Calculated properties

Within HISS, nitrogen vacancy near the interface of silicon (001) with Si2N2O (0.4 Å from interface 2 into the Si, bonded to 3 Si atoms) (remark: one site in one model; the same calculation in HSE06 missed its lab check) is found to have a U_eff = E(q+1) + E(q−1) − 2E(q) at q = 0 of -0.29 eV.

Within rev-vdW-DF2, CH3CHCHC* on Al/Rh-terminated RhAl(110) is found to have a smallest bond length between C of the adsorbate and Al of the surface of 1.95 Å, a smallest bond length between C of the adsorbate and Rh of the surface of 2.02 Å, a maximum C–C bond distance in the adsorbate of 1.50 Å and a d_C–H of the adsorbed species of 1.10 Å.

Interstitial nitrogen at an extrinsic stacking fault (ESF) on the (111) plane of copper in Fm-3m, #225 was studied in RPBE on r2SCAN geometries (remark: not checked against measurements), where its segregation energy at the lowest-energy site in the fault (negative = bound) equals -0.118 eV.

Within RPBE, Mn segregated at the Σ7 (321)[-111] symmetric tilt grain boundary in fcc Ir (one impurity atom per 0.83 nm²) (remark: the same calculation in r2SCAN missed its lab check) is found to have a segregation energy at the most stable site, relative to a substitutional site in bulk Ir (negative = favorable segregation) of -0.02 eV.

Cu on the Al site at the Σ3 (111)[1-10] symmetric tilt grain boundary of CsCl-type RuAl (3.24 solute atoms/nm²) was studied in PBEsol + Landauer transport (remark: the same calculation in r2SCAN missed its lab check on pure metals' clean boundaries; may not be converged), where its additional specific resistance due to the solute equals -0.25 fΩ m², its RA equals 1.25 fΩ m², its average electron reflection coefficient equals 63.4 % and its area-normalized Landauer conductance equals 0.5078 ×10¹⁵ S/m².

the gas-phase dissociation HfCl3(OSiMe3)⁻ → HfCl3⁻ + OSiMe3 was studied in ωB97M-V//ωB97X-D3(BJ) (remark: not checked against measurements), where its 0 K dissociation energy equals 5.57 eV.

fluorite-type PtAl2 in Fm-3m (r2SCAN structure) was studied in HSE06 + Boltzmann transport with a constant mean free path (remark: the same calculation in r2SCAN missed its lab check), where its weak-field ordinary Hall coefficient at 295 K equals 0.521 ×10⁻¹⁰ m³/C.

Within harmonic transition-state theory on optB88-vdW//rev-vdW-DF2, NiCl2* + SiCl3* -> NiCl* + SiCl4* on Ni/Si-terminated NiSi (111) (remark: the same calculation in rev-vdW-DF2 missed its lab check on barriers; further bonds break past the saddle) is found to have a log₁₀(k_−1/s⁻¹), reverse step, per site with θ = 1 for each reacting adsorbate, T = 300 °C of 13.1.

An O atom (bonded to 1 In, 1 Ga and 1 Zn at 1.89 to 2.12 Å) in amorphous In-Ga-Zn oxide (In:Ga:Zn = 2:1:1) (defect-free, quenched sample 3) was studied in LAK on r2SCAN geometries (remark: such values missed their lab check; a learned potential made the glass), where its electric quadrupole coupling constant C_Q of the O-17 nucleus equals 6.22 MHz.

the transition state in the aqueous oxidation of the Si-H bond of Si(GeH3)(SiH3)2-H (a cluster model of SiGe) by H2O2 (3 further explicit waters, etchant at 1 mol/L, one-step oxidation; at this point: Si-O forms, H-O forms, Si-H breaks, O-O breaks and 4 H transfers) was studied in ωB97M-V/SMD//B3LYP-D4 (remark: probably too high, as this functional overestimates saddles with a long O-O bond), where its WBI of the Si–H bond to the leaving group equals 0.54, its IAO atomic charge at the Si centre equals 0.08 e, its IAO-derived partial atomic charge on the H being displaced equals 0.06 e and its Wiberg bond index (WBI) for the incipient Si–O bond equals 0.14.

Within HISS, interstitial H next to interstitial N in monoclinic HfO2 in P21/c (net spin 0 μB at charge +2 and 1 μB at charge +1, in a metastable form at charge +2) (remark: one charge is never the lowest (negative U); this method missed its lab check) is found to have a (2+/+) thermodynamic transition level above the valence band edge of 2.71 eV and a (2+/+) thermodynamic transition level below the conduction band edge of 3.87 eV.

Within RPBE//rev-vdW-DF2, the reaction SiH3Cl* → SiH2Cl* + H* on Si-terminated CoSi2(111) precovered with 5.4 SiCl per nm² (supercell area of 1.12 nm²) (remark: DFT didn't follow the whole path) is found to have a transition-state energy relative to the separately adsorbed products of 1.13 eV.

Within scalar-relativistic r2SCAN, an isolated neutral K–Sr atom pair (most stable electronic state found within the spin-unrestricted approach) is found to have a N↑ − N↓ at 1.3 Å separation of 1, a N↑ − N↓ at 1.4 Å separation of 1, a N↑ − N↓ at 1.5 Å separation of 1, a N↑ − N↓ at 1.6 Å separation of 1, a N↑ − N↓ at 1.8 Å separation of 1 and a N↑ − N↓ at 2 Å separation of 1.

the gas-phase adduct of RhCl(PF3) with HCl preceding oxidative addition to form RhHCl2(PF3) (triplet spin state) was studied in PW6B95-D3(BJ)//ωB97X-D3(BJ) (remark: not checked against measurements), where its H − H(separated reactants) at 298 K equals -43.1 kJ/mol.

the gas-phase reaction e + TiH3(SH) → TiH2(SH)⁺ + H + 2e with rearrangement of the fragment ion was studied in CCSD(T)//ωB97X-D3(BJ) (remark: not checked against measurements), where its thermochemical reaction threshold ΔE(0 K) equals 9.72 eV.

Within r2SCAN-D4//ωB97X-D3(BJ), the gas-phase dissociative ionization e⁻ + SnMe3(tBu) → SnMe3 + tBu⁺ + 2 e⁻ (remark: not checked against measurements) is found to have a thermochemical reaction threshold ΔE(0 K) of 9.00 eV.